Computed values

Q: What does PBEsol on HSE06 geometries give for the Al self-interstitial in alpha-Al₂O₃ (R-3c, no. 167) (charge -2, spin 1/2, about C3 symmetry, nucleus: Al with 6 O at 2.00 to 2.14 Å, 2.41 Å from the atom with the most spin) (remark: the state is in doubt)?
A: The quadrupole coupling eQVzz/h of ²⁷Al is -11.1 MHz and the net spin on the atom (in its Voronoi cell) is 0.022 electrons.